When an In atom (neighbours O at 2.11, 2.12, 2.16, 2.18, 2.30 and 2.41 Å; nearest metal Ga at 3.00 Å; 2.46 Å from the defect) at interstitial H (charge +1; as a hydroxyl; nearest metals Zn at 2.3 Å, Zn at 2.5 Å, In at 2.5 Å, In at 2.6 Å and In at 2.8 Å) in InGaZnO4 in the amorphous state is calculated with r²SCAN ΔSCF (remark: not checked against measurements; a learned potential made the glass; without the cell's charged background, about 0.2 eV higher per unit of positive charge), the In 3d XPS binding energy shift vs. the mean over In atoms in the defect-free film is -0.20 eV.